At the DFT (r2SCAN) level, AlSnBa2 (Cm) shows a computed E_gap of 0.00 eV.
At the hybrid DFT (HSE06) level, the (100) surface of NbSn2 (I4/mmm) (3.6 Å film) shows a computed E_gap of 0.00 eV. Experimentally, bulk NbSn2 (Fddd) has a band gap of 0 eV (a metal, no gap).
According to r²SCAN+D3(BJ), ReNbSe4 (Pm) has a computed E_gap of 0.73 eV.
At the hybrid DFT (HSE06) level, the (100) surface plane of Cu3Ni4 (I4/mmm) (3.7 Å film) shows a computed E_gap of 0.00 eV.
According to hybrid DFT (HSE06), the (10-10) surface of V2W7 (P-3m1) (15.2 Å film) has a computed E_gap of 0.00 eV.
At the mBEEF level, the (001) surface plane of Au2VNb2 (I4/mmm) (22.8 Å film) shows a computed E_gap of 0.00 eV.
At the vdW-DF3-opt2 level, a (100) film of BaPdGe3 (about 9 Å thick, with Pt for the outermost Pd) shows a computed E_gap of 0.00 eV.
At the HISS level, the (010) surface plane of InLa2Ge (Amm2) (13.9 Å film) shows a computed E_gap of 0.00 eV.
At the DFT (r2SCAN) level, the (11-20) surface of HfPd4Al3 (R-3m) (11.0 Å film) shows a computed E_gap of 0.00 eV.
According to DFT (r2SCAN), Co6Cu2AgAl6 (Fmmm) has a computed E_gap of 0.00 eV.
At the HSE03 level, Cd6TeSe5 (P1) (remark: doubtful) shows a computed E_gap of 0.63 eV.
At the HSE12 level, SnGaBa2As (P2_1/m) shows a computed E_gap of 0.42 eV.
According to MS-PBEl, the (110) surface plane of HfTe2Cl2 (C2/m) (10.7 Å film) has a computed E_gap of 0.00 eV.
At the v2-sregTM level, the (11-20) surface of Hf4SbAsP2 (P-6m2) (9.3 Å film) shows a computed E_gap of 0.00 eV.
At the HISS level, Pd3Ag2Sb (P2/m) shows a computed E_gap of 0.00 eV.
At the hybrid DFT (HSE06) level, the (110) surface plane of CuAu5 (P4/mmm) (8.1 Å film) shows a computed E_gap of 0.00 eV.
At the hybrid DFT (HSE06) level, the (10-10) surface of Sr2PtIn6 (P-3m1) (11.2 Å film) shows a computed E_gap of 0.00 eV.
At the GAM level, SrSiBi2O8 (P-3) shows a computed E_gap of 0.29 eV.
According to DFT-PBEsol, Ni2Co3Ru2 (Cm) has a computed E_gap of 0.00 eV.
According to HSE12s, the (010) surface plane of MnCoY2O6 (P2_1/c) (5.6 Å film) has a computed E_gap of 2.58 eV.
According to HISS, the (10-11) surface plane of Sn4ZnCo2 (R-3m) (10.8 Å film) has a computed E_gap of 0.00 eV.
According to rVV10, the (110) surface of rock-salt SrS (Fm-3m) (4.2 Å film) has a computed E_gap of 2.49 eV. When bulk SrS (face-centred cubic, Fm-3m) is measured, the band gap is 4.3 eV.
At the DFT (r2SCAN) level, the (10-10) surface plane of diiron silicide (Fe2Si) (P-62m) (5.6 Å film) shows a computed E_gap of 0.00 eV.
At the TASK level, Nb4SnSe8 (F-43m) shows a computed E_gap of 0.00 eV.